Formula, Symmetry, Method, Remark, Atomic volume [Å³/atom]
Ni₂AgSbTe₄, "I4̄2m, tetragonal", HSE06, doubtful: it relaxed to a cell whose proportions differ from the given one's by over 8%, 27.7
CaSrNaKCl₆, "R3, rhombohedral", MACE-MPA-0 (machine-learned potential), -, 30.9